| Compound | Symmetry | Case | Functional | Result |
|---|---|---|---|---|
| BaO5Ti2 | Pnma | +0.8% uniaxial strain along [010] | rigid-ion Morse (force field) | energy relative to the unstrained cell 0.373 meV/atom; uniaxial stress, positive in tension 1.056 GPa |
| Ba3Zn2Ge2 | Immm | - | r2SCAN meta-GGA | density of states within about 0.2 eV of the Fermi level 0.469 states/eV per atom; shear modulus (Hill average) 17.77 GPa; Young's modulus (Hill average) 45.36 GPa; Poisson's ratio (Hill average) 0.276; longitudinal speed of sound in a polycrystal 3.304 km/s; transverse speed of sound in a polycrystal 1.837 km/s |
| TiAl7 | Fm-3m | - | SevenNet-l3i5 (machine-learned potential) | shear modulus (Hill average) 28.04 GPa; Young's modulus (Hill average) 76.58 GPa; elastic constant C11 126.5 GPa; elastic constant C12 78.91 GPa; elastic constant C44 31.29 GPa; Poisson's ratio (Hill average) 0.365 |
| CdGeO6Te | P312 | - | WC | calculated smallest direct gap 2.233 eV |
| AlAs3Ga2 | I-4m2 | +1.2% biaxial strain in the (001) plane | HSE06@PBE | calculated smallest direct gap 1.428 eV |
| Ca2O3Zn | P-3m1 | - | LDA+U | calculated band gap 3.22 eV |
| Al4Ge2NiSc2 | I4/mmm | - | PET-OMat-S (machine-learned potential) | lowest optical phonon at the zone centre (negative if imaginary) 82.57 cm⁻¹ |
| GeS2Sr | P4/mmm | - | PET-OMat-S (machine-learned potential) | elastic constant C44 20.34 GPa; Poisson's ratio (Hill average) 0.254; longitudinal speed of sound in a polycrystal 5.017 km/s; transverse speed of sound in a polycrystal 2.881 km/s; elastic Debye temperature 328.3 K |
| Ga4GeO14Si3 | R-3m | - | r2SCAN meta-GGA | calculated band gap 2.21 eV |
| Ca5Bi2OSe | P4/mmm | - | MACE-MPA-0 (machine-learned potential) | shear modulus (Hill average) 29.97 GPa; Young's modulus (Hill average) 71.73 GPa; elastic constant C11 80.86 GPa; elastic constant C12 16.50 GPa; elastic constant C13 19.97 GPa; elastic constant C33 80.37 GPa |
| Co2Pt5Zr | I4/mmm | spins ferromagnetic | HSE12s | density of states within about 0.4 eV of the Fermi level 0.287 states/eV per atom; spin polarisation near the Fermi level -1.08 %; largest spin moment on one atom 2.586 μB |
| O6TeW | P-3 | - | evGW0@r2SCAN | median energy of the optical transitions 6.607 eV |